Computed values

Formula & Symmetry & Case & Theory & Remark & Result \\
\hline
BaCaBiF & No. 129 & - & LDA & - & calculated E$_{g}$ (direct) 0.993 eV \\
Ag$_{2}$HgGeTe$_{4}$ & No. 82 & - & r²SCAN+D3(BJ)+SOC & - & ΔE$_{f}$ -0.10 eV atom⁻¹ \\
cesium hexafluoroiodate(V) & No. 148 & (10$\bar{1}$0) plane strained biaxially by -2% & G0W0+BSE & - & E$_{b}$^exc of the direct-exciton ground state 2.213 eV; lowest bright exciton energy 5.120 eV; n(589 nm) with excitonic effects 1.606 \\
AuAgCl$_{6}$ & No. 149 & - & HSE06 & - & calculated band gap E$_{g}$ 0.81 eV \\
LiAgS & No. 67 & - & r2SCAN & - & volume per atom 19.0 Å3/atom \\
GaAl$_{2}$PSb$_{2}$ & No. 156 & - & LDA & without LO-TO splitting & highest phonon wavenumber at q = 0 (without LO–TO splitting) 417 1/cm \\
K$_{2}$N$_{2}$Cl & No. 12 & - & LDA & - & DOS within ~0.4 eV of E$_{F}$ 0.490 states/eV per atom \\
Pd$_{2}$InSn & No. 123 & - & r2SCAN & - & calculated band gap E$_{g}$ 0.00 eV \\